ωB97X-D3(BJ) run on gaseous Mo(Si(OSiH3)3)(OH)F4 (remark: a species has a lower, rearranged form) finished: molecular dipole moment = 2.71 D
scalar-relativistic r²SCAN run on isolated neutral Li–N atom pair, lowest-lying state found, taken as positive with the positive pole at N finished: dipole at 0.05 Å internuclear separation = -0.09 D, dipole at 0.07 Å internuclear separation = -0.19 D, dipole at 0.1 Å internuclear separation = -0.39 D, dipole at 0.125 Å internuclear separation = -0.56 D, dipole at 0.15 Å internuclear separation = -0.74 D, dipole at 0.2 Å internuclear separation = -1.07 D
ωB97M-V without VV10//ωB97X-D3(BJ) run on gaseous MoHF4, name: tetrafluorohydridomolybdenum finished: molecular dipole moment = 0.39 D
scalar-relativistic r²SCAN run on isolated neutral In–Cs atom pair, lowest-lying state found, taken as positive with the positive pole at Cs finished: dipole at 0.8 Å internuclear separation = -1.41 D, dipole at 0.9 Å internuclear separation = 0.40 D, dipole at 1 Å internuclear separation = 2.51 D, dipole at 1.1 Å internuclear separation = 3.92 D, dipole at 1.2 Å internuclear separation = 4.89 D, dipole at 1.3 Å internuclear separation = 5.58 D
ωB97M-V without VV10//ωB97X-D3(BJ) run on gaseous GeH(OMe)2, name: hydridodimethoxogermanium finished: molecular dipole moment = 1.43 D
ωB97M-V without VV10//ωB97X-D3(BJ) run on gaseous PBr3, name: phosphorus tribromide finished: molecular dipole moment = 0.41 D, mean static electronic polarisability = 13.9 Å^3
scalar-relativistic r²SCAN run on an isolated pair of neutral F and Co atoms, lowest electronic state found, positive if the Co end is positive finished: dipole at 1.5 Å internuclear separation = 2.75 D
ωB97M-V without VV10//ωB97X-D3(BJ) run on gaseous Ti(iPr)Cl3, name: trichloro(isopropyl)titanium finished: molecular dipole moment = 2.56 D
scalar-relativistic r²SCAN run on isolated neutral V–In atom pair, lowest-lying state found, taken as positive with the positive pole at In finished: dipole at 2 Å internuclear separation = -1.36 D, dipole at 2.2 Å internuclear separation = -1.66 D, dipole at 2.4 Å internuclear separation = -1.81 D
PBE0-D3(BJ) run on gaseous SiH3CH2CHCH2 finished: permanent dipole moment = 0.57 D, E_HOMO = -7.21 eV, calculated HOMO-LUMO gap = 7.03 eV, zero-point correction = 249.1 kJ/mol, S⦵ at 298 K = 323 J/(mol K)
ωB97M-V without VV10//ωB97X-D3(BJ) run on gaseous TeH(tBu), name: (tert-butyl)hydridotellurium finished: molecular dipole moment = 1.49 D
rev-vdW-DF2 run on gaseous ZrC14H33NO4, the monomer of Zr2(dmap)2(OiPr)6, from the crystal with space group P-1, 2 formula units per primitive cell, an ordered model of a disordered crystal finished: molecular dipole moment = 1.99 D
scalar-relativistic r²SCAN run on an isolated pair of neutral Ca and Nb atoms, lowest electronic state found, positive if the Nb end is positive finished: dipole at 0.6 Å internuclear separation = 2.07 D, dipole at 0.7 Å internuclear separation = 2.29 D, dipole at 0.8 Å internuclear separation = 2.85 D, dipole at 0.9 Å internuclear separation = 1.53 D, dipole at 1 Å internuclear separation = 0.28 D, dipole at 1.1 Å internuclear separation = 0.54 D
ωB97X-D3(BJ) run on gaseous SiCl2(CH2CH2CH3)(OSiH2OSiH2OSiH2Cl) finished: molecular dipole moment = 2.74 D
scalar-relativistic r²SCAN run on isolated neutral Li–O atom pair, lowest-lying state found, taken as positive with the positive pole at O finished: dipole at 1.2 Å internuclear separation = -4.09 D, dipole at 1.3 Å internuclear separation = -4.50 D
scalar-relativistic r²SCAN run on isolated neutral Se–Zr atom pair, lowest-lying state found, taken as positive with the positive pole at Zr finished: dipole at 0.7 Å internuclear separation = 2.39 D, dipole at 0.8 Å internuclear separation = 2.38 D, dipole at 0.9 Å internuclear separation = 2.15 D, dipole at 1 Å internuclear separation = 1.82 D, dipole at 1.1 Å internuclear separation = -0.07 D, dipole at 1.2 Å internuclear separation = -2.69 D
PBE0-D3(BJ) run on gaseous [BaMe2]2 finished: dipole moment μ = 0.01 D, E_HOMO = -4.84 eV, calculated HOMO–LUMO gap = 3.91 eV, ZPE correction to the electronic energy = 346.7 kJ/mol, standard absolute molar entropy, 298 K = 498 J/(mol K), strongest infrared absorption peak, harmonic wavenumber = 2940 cm⁻¹
PBE0-D3(BJ) run on gaseous Pt(nacnac)2, nacnac: N,N'-dimethyl-2,4-pentanediiminato finished: dipole moment μ = 0.00 D, E_HOMO = -4.35 eV, calculated HOMO–LUMO gap = 3.86 eV, ZPE correction to the electronic energy = 1030.4 kJ/mol, standard absolute molar entropy, 298 K = 618 J/(mol K), strongest infrared absorption peak, harmonic wavenumber = 1549 cm⁻¹
ωB97X-D3(BJ) run on gaseous MoO(CH3)F3 finished: molecular dipole moment = 1.86 D
ωB97M-V without VV10//ωB97X-D3(BJ) run on gaseous nPrCHO, name: butanal finished: molecular dipole moment = 2.70 D, mean static electronic polarisability = 8.15 Å^3
scalar-relativistic r²SCAN run on an isolated pair of neutral Ca and Cs atoms, lowest electronic state found, positive if the Cs end is positive finished: dipole at 0.25 Å internuclear separation = 0.85 D, dipole at 0.3 Å internuclear separation = 0.66 D, dipole at 0.35 Å internuclear separation = -0.64 D, dipole at 0.4 Å internuclear separation = -1.90 D, dipole at 0.45 Å internuclear separation = -1.72 D, dipole at 0.5 Å internuclear separation = -1.35 D
PBE0-D3(BJ) run on gaseous Ta(NEt)Et3 finished: dipole moment μ = 0.73 D, E_HOMO = -6.67 eV, calculated HOMO–LUMO gap = 5.95 eV, ZPE correction to the electronic energy = 685.6 kJ/mol, standard absolute molar entropy, 298 K = 566 J/(mol K), strongest infrared absorption peak, harmonic wavenumber = 1378 cm⁻¹
ωB97M-V without VV10//ωB97X-D3(BJ) run on gaseous Pd(OAc)2, name: bis(acetato)palladium finished: molecular dipole moment = 0.17 D
PBE0-D3(BJ) run on gaseous Zr(MeCp)2Me(OMe) finished: dipole moment μ = 1.72 D, E_HOMO = -6.19 eV, calculated HOMO–LUMO gap = 5.75 eV, ZPE correction to the electronic energy = 790.4 kJ/mol, standard absolute molar entropy, 298 K = 577 J/(mol K), strongest infrared absorption peak, harmonic wavenumber = 1215 cm⁻¹